PBEsol on r²SCAN geometries run on monoclinic HfO2(010) between Mo(110) electrodes with 5.6 more O per nm², mean line of the regular Mo atoms inside the electrode in a stack (remark: one small model of the interface) finished: σ of the initial-state Mo 3d core-level shifts over atoms = 0.03 eV
PBEsol on r²SCAN geometries run on a-Al2O3 between molybdenum (110) contacts, mean line of the regular Mo atoms inside the electrode in a stack (remark: one small model of the interface; the stack has a lower, rebuilt form) finished: σ of the initial-state Mo 3d core-level shifts over atoms = 0.01 eV